{"compound": "amorphous Si59H34C7 at 2.000 g/cm³", "method": "r2SCAN+rVV10", "remark": "a learned potential made the glass; the alloy has partly unmixed", "harmonic phonon specific heat at 100 K [kJ/(kg K)]": 0.353, "harmonic phonon specific heat at 150 K [kJ/(kg K)]": 0.536, "harmonic phonon specific heat at 200 K [kJ/(kg K)]": 0.681, "harmonic phonon specific heat at 250 K [kJ/(kg K)]": 0.789, "harmonic phonon specific heat at room temperature [kJ/(kg K)]": 0.871, "harmonic phonon specific heat at 400 K [kJ/(kg K)]": 0.983}
{"compound": "amorphous Ga11Ge31Se58", "method": "r2SCAN+rVV10", "remark": "a learned potential made the glass", "harmonic phonon specific heat at 500 K [kJ/(kg K)]": 0.322, "harmonic phonon specific heat at 600 K [kJ/(kg K)]": 0.324}
{"compound": "amorphous (SiO2)0.1(TeO2)0.9", "method": "r2SCAN+rVV10", "remark": "a learned potential made the glass", "harmonic phonon specific heat at 100 K [kJ/(kg K)]": 0.187, "harmonic phonon specific heat at 150 K [kJ/(kg K)]": 0.260, "harmonic phonon specific heat at 200 K [kJ/(kg K)]": 0.314, "harmonic phonon specific heat at 250 K [kJ/(kg K)]": 0.354, "harmonic phonon specific heat at room temperature [kJ/(kg K)]": 0.384, "harmonic phonon specific heat at 400 K [kJ/(kg K)]": 0.423}
{"compound": "amorphous (SiO2)0.824(Al2O3)0.176", "method": "r2SCAN+rVV10", "remark": "a learned potential made the glass", "harmonic phonon specific heat at 100 K [kJ/(kg K)]": 0.263, "harmonic phonon specific heat at 150 K [kJ/(kg K)]": 0.419, "harmonic phonon specific heat at 200 K [kJ/(kg K)]": 0.550, "harmonic phonon specific heat at 250 K [kJ/(kg K)]": 0.659, "harmonic phonon specific heat at room temperature [kJ/(kg K)]": 0.751, "harmonic phonon specific heat at 400 K [kJ/(kg K)]": 0.889}
{"compound": "amorphous Si46N40H14 (density 2.864 g/cm³)", "method": "r2SCAN+rVV10", "remark": "a learned potential made the glass", "harmonic phonon specific heat at 500 K [kJ/(kg K)]": 1.00, "harmonic phonon specific heat at 600 K [kJ/(kg K)]": 1.08}
{"compound": "amorphous Ni75Mo10P15", "method": "DFT (r2SCAN)", "remark": "a learned potential made the glass", "harmonic phonon specific heat at 500 K [kJ/(kg K)]": 0.411, "harmonic phonon specific heat at 600 K [kJ/(kg K)]": 0.416}
{"compound": "amorphous (Bi2O3)0.45(La2O3)0.217(HfO2)0.333", "method": "r2SCAN+rVV10", "remark": "a learned potential made the glass", "harmonic phonon specific heat at 100 K [kJ/(kg K)]": 0.135, "harmonic phonon specific heat at 150 K [kJ/(kg K)]": 0.182, "harmonic phonon specific heat at 200 K [kJ/(kg K)]": 0.216, "harmonic phonon specific heat at 250 K [kJ/(kg K)]": 0.240, "harmonic phonon specific heat at room temperature [kJ/(kg K)]": 0.256, "harmonic phonon specific heat at 400 K [kJ/(kg K)]": 0.276}
{"compound": "amorphous Ge30P10Se20S40 (at.%)", "method": "r2SCAN+rVV10", "remark": "a learned potential made the glass", "harmonic phonon specific heat at 100 K [kJ/(kg K)]": 0.255, "harmonic phonon specific heat at 150 K [kJ/(kg K)]": 0.329, "harmonic phonon specific heat at 200 K [kJ/(kg K)]": 0.374, "harmonic phonon specific heat at 250 K [kJ/(kg K)]": 0.401, "harmonic phonon specific heat at room temperature [kJ/(kg K)]": 0.418, "harmonic phonon specific heat at 400 K [kJ/(kg K)]": 0.438}
{"compound": "amorphous (TiO2)0.773(Ta2O5)0.147(La2O3)0.08", "method": "r2SCAN+rVV10", "remark": "a learned potential made the glass", "harmonic phonon specific heat at 100 K [kJ/(kg K)]": 0.177, "harmonic phonon specific heat at 150 K [kJ/(kg K)]": 0.274, "harmonic phonon specific heat at 200 K [kJ/(kg K)]": 0.351, "harmonic phonon specific heat at 250 K [kJ/(kg K)]": 0.409, "harmonic phonon specific heat at room temperature [kJ/(kg K)]": 0.452, "harmonic phonon specific heat at 400 K [kJ/(kg K)]": 0.508}
{"compound": "amorphous Sb8As6Te86", "method": "r2SCAN+rVV10", "remark": "a learned potential made the glass", "harmonic phonon specific heat at 100 K [kJ/(kg K)]": 0.172, "harmonic phonon specific heat at 150 K [kJ/(kg K)]": 0.187, "harmonic phonon specific heat at 200 K [kJ/(kg K)]": 0.193, "harmonic phonon specific heat at 250 K [kJ/(kg K)]": 0.196, "harmonic phonon specific heat at room temperature [kJ/(kg K)]": 0.197, "harmonic phonon specific heat at 400 K [kJ/(kg K)]": 0.199}
{"compound": "amorphous Ga17Ge6Sb27Te50", "method": "r2SCAN+rVV10", "remark": "a learned potential made the glass", "harmonic phonon specific heat at 100 K [kJ/(kg K)]": 0.176, "harmonic phonon specific heat at 150 K [kJ/(kg K)]": 0.198, "harmonic phonon specific heat at 200 K [kJ/(kg K)]": 0.207, "harmonic phonon specific heat at 250 K [kJ/(kg K)]": 0.212, "harmonic phonon specific heat at room temperature [kJ/(kg K)]": 0.215, "harmonic phonon specific heat at 400 K [kJ/(kg K)]": 0.217}
{"compound": "amorphous Si78C13N9 at 2.483 g/cm³", "method": "r2SCAN+rVV10", "remark": "a learned potential made the glass", "harmonic phonon specific heat at 100 K [kJ/(kg K)]": 0.253, "harmonic phonon specific heat at 150 K [kJ/(kg K)]": 0.424, "harmonic phonon specific heat at 200 K [kJ/(kg K)]": 0.559, "harmonic phonon specific heat at 250 K [kJ/(kg K)]": 0.659, "harmonic phonon specific heat at room temperature [kJ/(kg K)]": 0.733, "harmonic phonon specific heat at 400 K [kJ/(kg K)]": 0.829}
{"compound": "amorphous C62Si38 at 2.324 g/cm³", "method": "r2SCAN+rVV10", "remark": "a learned potential made the glass", "harmonic phonon specific heat at 500 K [kJ/(kg K)]": 1.06, "harmonic phonon specific heat at 600 K [kJ/(kg K)]": 1.14}
{"compound": "amorphous (In2O3)0.575(SiO2)0.425", "method": "r2SCAN+rVV10", "remark": "a learned potential made the glass", "harmonic phonon specific heat at 100 K [kJ/(kg K)]": 0.180, "harmonic phonon specific heat at 150 K [kJ/(kg K)]": 0.261, "harmonic phonon specific heat at 200 K [kJ/(kg K)]": 0.324, "harmonic phonon specific heat at 250 K [kJ/(kg K)]": 0.372, "harmonic phonon specific heat at room temperature [kJ/(kg K)]": 0.409, "harmonic phonon specific heat at 400 K [kJ/(kg K)]": 0.458}
{"compound": "amorphous Sb15Si15Se70", "method": "r2SCAN+rVV10", "remark": "a learned potential made the glass", "harmonic phonon specific heat at 500 K [kJ/(kg K)]": 0.312, "harmonic phonon specific heat at 600 K [kJ/(kg K)]": 0.315}
{"compound": "amorphous Hf0.62Sr0.38O1.178N0.295", "method": "r2SCAN+rVV10", "remark": "a learned potential made the glass", "harmonic phonon specific heat at 500 K [kJ/(kg K)]": 0.336, "harmonic phonon specific heat at 600 K [kJ/(kg K)]": 0.346}